4-cation-layer rutile (P42/mnm) GeO2(110) slab in vacuum, (2×1) surface cell of 36 Å², 4 H2O adsorbed per side
functional: r2SCAN+rVV10
remark: not checked against measurements; some molecules are loosely bound and turn easily; sensitive to the arrangement of H; the k-mesh can miss a band edge
ionisation energy (mean of both faces): 6.46 eV
electron affinity E_vac − E_C (avg. of both sides): 3.54 eV
calculated bandgap (counting any surface states): 2.91 eV

SiH2I2 adsorbed on the hydroxylated α-Al2O3 (0001) surface (15.3 bridging OH nm⁻²), molecularly adsorbed at 0.73 per nm²
functional: r2SCAN+rVV10
adsorption-induced deformation energy of the surface: 1.13 eV
adsorbate deformation energy: 2.40 eV
interaction energy between the distorted adsorbate and distorted surface: -4.28 eV
adsorption energy contribution from nonlocal vdW correlation: -0.42 eV
adsorption-induced change in zero-point energy: 0.06 eV
highest harmonic wavenumber of the adsorbate: 2281 1/cm

Au (space group Fm-3m), substitutional Co dopant (Co_Au)
functional: r2SCAN
point-defect relaxation volume from a 216-site supercell calculation: -4.6 Å3
d_min(defect–Au): 2.86 Å
Bader charge of the Co defect atom: 0.66 e
m_loc(Co defect), sign relative to the total moment of the cell: 2.07 μ_B

gaseous CCl, name: chloromethylidyne radical
functional: r2SCAN-D4//ωB97X-D3(BJ)
first adiabatic ionization energy: 9.10 eV

reaction Bi(NH2)(g) → Bi(g) + NH2(g)
functional: CCSD(T)//ωB97X-D3(BJ)
remark: not checked against measurements
bond dissociation energy at 0 K: 1.92 eV

Ge-Ge scission by H2O(l) (Ge model cluster: GeH(GeH3)F-GeH3), neat H₂O, associative path, 3 added explicit H₂O
functional: PBE0-D3(BJ)/SMD//B3LYP-D4
remark: this method missed its lab check; in ωB97M-V/SMD it lies below a neighboring minimum, so is no barrier from that side
free energy of the H-transfer transition state TS3 relative to the isolated reactants at 25 °C: 127.5 kJ mol⁻¹

gaseous Sn(NH2)2, name: diamidotin
functional: binary-encounter-Bethe (BEB) theory on Hartree-Fock orbitals with an ωB97M-V threshold
remark: not checked against measurements
k_ion (Maxwellian electrons, k_BT = 2 eV): 4.9e-16 m³/s
k_ion (Maxwellian electrons, k_BT = 3 eV): 3.3e-15 m³/s
k_ion (Maxwellian electrons, k_BT = 5 eV): 1.7e-14 m³/s
k_ion (Maxwellian electrons, k_BT = 10 eV): 7.7e-14 m³/s

carbon-doped oxide (SiCOH) with two CH3 for every three Si (amorphous Si27C18O45H54 model), reaction Si-O + CH3OH → Si-OCH3 + H-O of one molecule with one Si-O bond, at one 1.63 Å bond selected for low transition-state and product energies, attacked Si coordinated by 4 O, leaving O by 2 Si, Si–O–Si angle 126°
functional: r2SCAN+rVV10
remark: this method missed its lab check on reaction energies; the glass is a bond-switching model
ΔE_rxn (vs. free molecule + empty glass, negative = favourable): -0.57 eV